{"formula": "monoclinic Cd₂NiO₈Ta₂", "sg": "C2/c, no. 15", "xc": "PBE+U", "a-axis lattice constant [Å]": 19.51, "unit-cell parameter b [Å]": 6.223, "unit-cell parameter c [Å]": 5.382, "β (conventional cell) [deg]": 91.50}